DFT results

Compound & Symmetry & System & Theory & Remark & Result \\
\hline
RuCuF5 & Imm2 & - & PBEsol+U & - & maximum longitudinal piezoelectric modulus e 0.00 C/m²; maximum longitudinal piezoelectric strain constant 0.0 pC/N; highest piezoelectric d constant for shear deformation 0.0 pC/N; absolute value of the hydrostatic piezoelectric charge coefficient 0.0 pC/N; maximum longitudinal g coefficient 0.0 mV m/N; maximum thickness-mode electromechanical coupling coefficient k_t² 0.0 % \\
elpasolite HoKRb2F6 & Fm-3m & electron transport & hybrid DFT (HSE06) & - & thermopower at 600 K for a doping level of 1e+18 cm⁻³ -501 μV/K; thermopower at 600 K for a doping level of 1e+19 cm⁻³ -305 μV/K; thermopower at 600 K for a doping level of 1e+20 cm⁻³ -129 μV/K \\
NpHg2O4 & P-1 & - & r²SCAN+rVV10 & without LO-TO splitting & highest phonon wavenumber at q = 0 (without LO–TO splitting) 666 1/cm \\
SrTi2O5 & Cmcm & electrons & r²SCAN+SOC & - & thermopower at 600 K for a doping level of 1e+18 cm⁻³ -734 μV/K; thermopower at 600 K for a doping level of 1e+19 cm⁻³ -536 μV/K; thermopower at 600 K for a doping level of 1e+20 cm⁻³ -339 μV/K; thermopower at 600 K for a doping level of 1e+21 cm⁻³ -152 μV/K \\
Nb4Co5Bi5 & I-4 & at 300 K & DFT (r2SCAN) & - & Λ_median of heat-carrying phonons 100 nm; median speed of heat-carrying phonons 2.3 km s⁻¹; thermal-conductivity-weighted median phonon lifetime 41 ps \\
cubic Laves phase W2Zr & - & - & DFT (r2SCAN) & - & average frequency weighted by the Zr partial VDOS 175 1/cm; average frequency weighted by the W partial VDOS 152 1/cm \\
AlYTeO6 & P-31c & for T = 600 K & DFT (r2SCAN) & - & phonon thermal conductivity in the a direction inside one 100 nm grain 4.7 W/m·K; b-axis lattice thermal conductivity of a single 100 nm grain 4.7 W/m·K; intragranular κ_lat along the c axis (grain size 100 nm) 3.6 W/m·K \\
Sr3As2 & Pnma & - & r²SCAN+rVV10 & - & energy above the ground-state hull 0.0 meV per atom; cohesion energy 3.75 eV per atom; D_calc 4.32 g/cm3 \\